Simulation summary

r²SCAN gives the (10-10) surface of Rh5B4 (P63/mmc) (ending in Rh (out of Rh3B4) over 2 B (out of Rh3B4), half a plane of Rh, Rh3B2 (out of Rh3B4), Rh2B4 (out of Rh3B4) and 4 Rh) a surface energy of 2.66 J/m².
r2SCAN+rVV10 with HSE06 band edges predicts that a carbon monovacancy in monoclinic C$_{6}$H$_{4}$Ag$_{2}$N$_{2}$O$_{5}$ (P2$_{1}$/c) (position 4e, fractional coordinates 0.37, 0.16, 0.28, with the crystal's decomposition phases as atomic reservoirs) (remark: Its formation energy is below zero at every Fermi level, so either the crystal takes up this defect in bulk, or a competing phase that would limit it isn't listed) has a formation energy with Fermi level in mid gap of -0.17 eV.
r2SCAN with HSE06 band edges gives Si vacancy in Ag2HgSiS4 (Pmn21) (remark: further charges may be stable) a transition level above valence band (-3/-4) of 1.59 eV and a transition level below conduction band (-3/-4) of 0.06 eV.
r2SCAN+rVV10 gives a substitutionally disordered alloy of Ca$_{4}$BiAsO (I4/mmm) a volume of 24.3 Å³ per atom.